compound, system, method, remark, enthalpy of mixing from the two-dimensional end members SnO and SnS of the same structure type [meV/atom]
Sn2SO, freestanding sheet, GGA-PBEsol, doubtful: the cell and its end members may not have kept one structure, 109.8
Sn4S3O, freestanding sheet, GGA-PBEsol, doubtful: the cell and its end members may not have kept one structure, 55.39